We ran HISS on a (100)-oriented CdHgS2 surface [P-4m2] (10.4 Å film) (remark: doubtful: it includes the strain energy of another functional's geometry) and found that its surface energy is 0.35 J m⁻².
When a (101)-oriented Au2Sn surface [I4/mmm] (13.6 Å film) is calculated with r²SCAN+SOC, the electronic density of states near the Fermi level (within about 0.2 eV) is 0.329 states/eV per atom.
We ran PBEsol+U on Ge-site Pb (PbGe) in spinel Ni2GeO4 (1 in 4) and found that its total magnetic moment per cell is 16 μ_B and its highest spin magnetic moment among all atomic sites is 1.790 μ_B.
We ran PBEsol on a (100)-oriented BaCa surface [P4/nmm] (9.3 Å film) and found that its work function is 2.55 eV.